CsNa2Bi in P-3m1 by PBEsol → atomic volume 38.3 A^3/atom
CaPd2P2 in P2/m, Zr substituting for Ca, 1 in 6 by r2SCAN+D3(BJ) → density of states within about 0.4 eV of the Fermi energy 0.388 states/eV per atom
Li3YAs2 in P-3m1, (11-20)-oriented surface, 12.6-Å-thick slab by HSE06 → theoretical minimum direct energy gap 1.645 eV
Y4Ir3Au in P4/mmm by HISS → elastic constant C33 216.5 GPa, elastic constant C44 63.09 GPa, Hill-averaged Poisson ratio 0.285